First-principles data

crystal & symmetry & theory & remark & result \\
\hline
W2MnTe4Se2 & P3m1 & PBEsol+DMFT & not the ground state & highest long-lived on-site d-electron moment in the paramagnetic (PM) phase 3.495 μB; instantaneous d-shell moment (maximum over sites) 3.704 μB \\
Ru₆PtPd & Fm3̄m & PET-OMat-S (machine-learned potential) & - & G_VRH 166.8 GPa; aggregate Young's modulus Y (VRH) 416.0 GPa; single-crystal elastic constant C11 437.6 GPa; single-crystal elastic constant C12 192.0 GPa; single-crystal elastic constant C44 204.8 GPa; Poisson's ratio ν_H in the Hill approximation 0.247 \\
Ti₂Pd₂GeSi & Pmc2₁ & HSEsol & - & atomic volume 14.6 Å³/atom \\
Hg₂Al₂SeTe₃ & C2 & PBEsol & - & formation energy from the elements -0.20 eV/atom \\
Cs2RbKCd4P4 & C2/m & r2SCAN & - & atomic volume 30.9 Å³/atom \\
Au8InSn2 & C2/m & TM & - & atomic volume 18.5 Å³/atom \\
SiCl3At & Pmn21 & rev-vdW-DF2 & - & atomic volume 33.7 Å³/atom \\
MgCoAl₄O₈ & F4̄3m & HLE17 & - & net magnetization 0.21 Bohr magnetons per atom \\